Ba2RhPd (R-3m) was studied in r2SCAN meta-GGA, where its formation energy equals -0.3 eV per atom.

Within r2SCAN meta-GGA, the (010) surface of Sc2Ti3Ge4 (Pnma) is found to have a work function of 4.8 eV.

GaHgS2Cl (I-42d) was studied in G0W0@r2SCAN, where its calculated band gap by G0W0 equals 2.86 eV.

Within r2SCAN meta-GGA, PtRe2W6C7 (R-3m) is found to have a net magnetic moment of 0.0 μB per atom.

Within r2SCAN meta-GGA, a Sc4MnMgS8(110) slab (F-43m) (remark: on (110), next to Mn and S) is found to have a barrier to splitting gaseous H2 in r2SCAN of 1.52 eV, a barrier to splitting adsorbed H2 in r2SCAN of 1.69 eV and a transition-state energy for splitting H2 in r2SCAN of 1.52 eV.

Within r2SCAN meta-GGA, Ga2TiIr3O12 (Cmmm) is found to have a calculated band gap of 0.0 eV.

Within DFT (PBEsol), GaLa3C (Pnma) is found to have a formation energy of -0.3 eV per atom.

Within r2SCAN meta-GGA, In4Zn3CdGe4N12 (P1) is found to have a volume of 13 Å³ per atom.